Simulation summary

r2SCAN+rVV10 with HSE06 band edges gives TiS2 (0001) (P-3m1) with a XeF4 (100) (P21/c) overlayer a valence band offset (film relative to the substrate) of -3.42 eV and a conduction band offset (film relative to the substrate) of 0.61 eV.
r2SCAN+rVV10 gives the SnO2 (100) (P42/mnm)/ZrGeTe4 (010) (Cmc21) interface a work of separation of 0.25 J/m^2, a shortest interfacial contact distance of 2.69 Å and a dipole potential step across the interface of 1.21 eV.
r2SCAN+rVV10 with HSE06 band edges gives La2Zr2O7 (110) (Fd-3m) with a ZnTe (110) (F-43m) overlayer a valence band offset (film relative to the substrate) of 2.58 eV and a conduction band offset (film relative to the substrate) of -0.93 eV.
r2SCAN+rVV10 predicts that the ZrRh3 (111) (Pm-3m)/BaGeO3 (001) (P212121) interface (remark: this method failed a lab check: work of separation) has a work of separation of 1.41 J/m^2.
r2SCAN+rVV10 predicts that monolayer GaS on Cu(111) has an unrelaxed work of separation W_sep of 0.577 J/m^2, a vertical separation dz at the interface of 2.434 Å, a contact work function of 5.049 eV and a sheet-induced vacuum level shift of -0.953 eV.
HSE06 with spin–orbit coupling gives a Ge/Al0.5Ga0.5As0.5625P0.4375 heterostructure (substrate: Ge(110)) a valence band offset (first layer relative to the second layer) of 1.072 eV, a calculated Eg(first layer) of 0.716 eV and a calculated Eg(second layer) of 1.972 eV.
HSE06 with spin–orbit coupling gives an In0.625Ga0.375As/In0.9375Ga0.0625As heterostructure (substrate: InAs0.625P0.375(110)) a conduction band offset (second layer relative to the first layer) of 0.033 eV, a valence band offset (first layer relative to the second layer) of -0.016 eV, a calculated Eg(first layer) of 0.330 eV and a calculated Eg(second layer) of 0.347 eV.
r2SCAN+rVV10 gives the CdSe (110) (F-43m)/BaNb2O6 (010) (C2221) interface a work of separation of 0.71 J/m^2, a shortest interfacial contact distance of 2.21 Å and a dipole potential step across the interface of 0.49 eV.
r2SCAN+rVV10 predicts that the Al (110) (Fm-3m)/AlInAs2 (112) (P-4m2) [zincblende (110)] interface has a shortest interfacial contact distance of 2.45 Å and a dipole potential step across the interface of -0.47 eV.
r2SCAN+rVV10 predicts that Cmcm CaAg(010) on R-3c AlF3(0001) (remark: this method failed a lab check: work of separation) has a work of separation of 1.29 J/m^2.
r2SCAN+rVV10 gives the CuAl2 (110) (I4/mcm)/YPt2 (111) (Fd-3m) interface a work of separation of 3.39 J/m^2, a shortest interfacial contact distance of 2.43 Å and a work function of the film minus that of the substrate of -0.46 eV.
r2SCAN+rVV10 with HSE06 band edges predicts that 1L-phosphorene supported on Ag (100) (remark: this method failed a lab check: a barrier's change between two contacts, against spectra) has an n-type Schottky barrier height of 0.342 eV and a p-type Schottky barrier height of 1.175 eV.
r2SCAN meta-GGA gives the interface between LaH2 and InAs (001) a γ_int of -0.87 J/m^2.
r2SCAN+rVV10 gives the δ-MoN-structured MoN (0001)/Ag (001) interface a work of separation of 1.82 J/m^2, an adhesion work (no more than twice the surface energy of the metal) of 1.82 J/m^2, a Young–Dupré contact angle of 66 ° and a film–substrate separation of 1.66 Å.
r2SCAN+rVV10 with HSE06 band edges gives NbN (10-10) (P-6m2) deposited on PbO (100) (Pbcm) (remark: this method failed a lab check: a barrier's change between two metals on one substrate) an n-type Schottky barrier height of 2.29 eV and a p-type Schottky barrier height of 0.61 eV.
HSE06 with spin–orbit coupling predicts that an Al0.75Ga0.25Sb/In0.8125Al0.1875As0.9375Sb0.0625 heterostructure (substrate: InAs(001)) has a conduction band offset (second layer relative to the first layer) of -1.117 eV, a valence band offset (first layer relative to the second layer) of 0.354 eV, a calculated Eg(first layer) of 1.313 eV and a calculated Eg(second layer) of 0.550 eV.
HSE06 with spin–orbit coupling predicts that an AlAs0.5625P0.4375/Ge heterostructure (substrate: Ge(110)) (remark: this method failed a lab check: barrier for electrons) has a conduction band offset (second layer relative to the first layer) of 0.124 eV.
HSE06 with spin–orbit coupling predicts that Al0.75Ga0.25N/AlN on AlN(10−10) has a conduction band offset (second layer relative to the first layer) of 0.396 eV, a calculated Eg(first layer) of 4.989 eV and a calculated Eg(second layer) of 5.635 eV.
r2SCAN+rVV10 gives the Rb2S3 (110) (Cmc21)/CeO2 (111) (Fm-3m) interface a work of separation of 0.40 J/m^2, a shortest interfacial contact distance of 2.63 Å and a dipole potential step across the interface of -0.90 eV.
r2SCAN+rVV10 predicts that the TiO2 (112) (I41/amd)/SrTiO3 (100) (Pm-3m) interface has a work of separation of 1.53 J/m^2, a shortest interfacial contact distance of 1.84 Å and a potential energy step across the interfacial dipole layer of 1.28 eV.
r2SCAN+rVV10 with HSE06 band edges predicts that NiAl (110) (Pm-3m) deposited on SnO2 (100) (P42/mnm) (remark: this method failed a lab check: a barrier's change between two metals on one substrate) has an n-type Schottky barrier height of -0.60 eV and a p-type Schottky barrier height of 3.46 eV.
r2SCAN+rVV10 gives Pd(111) on CaWO4(112) (scheelite structure) (remark: this method failed a lab check: a work of adhesion's change between two substrates) a work of separation of 0.75 J/m^2, an adhesion work (no more than twice the surface energy of the metal) of 0.75 J/m^2 and a Young–Dupré contact angle of 127 °.
r2SCAN+rVV10 gives 1L-PdS2 supported on Au (100) an unrelaxed work of separation W_sep of 0.795 J/m^2, a vertical separation dz at the interface of 2.44 Å, a contact work function of 5.168 eV and a sheet-induced vacuum level shift of -0.528 eV.
r2SCAN with HSE06 band edges predicts that the interface between ZrPt3 and 4H-SiC (000-1) (remark: this method failed its lab check) has an n-type Schottky barrier height of 1.01 eV and a p-type Schottky barrier height of 2.13 eV.